crystal & space group & functional & result \\
\hline
MgGa$_{2}$GeSb$_{4}$ & #121 & HSE06 & calculated minimum vertical gap between the valence and conduction bands 0.76 eV \\
C11b NbSi2 & I4/mmm & Meep, on r2SCAN & wire-grid PER at 365 nm 45.9 dB; wire-grid polarizer transmittance at 365 nm 61 % \\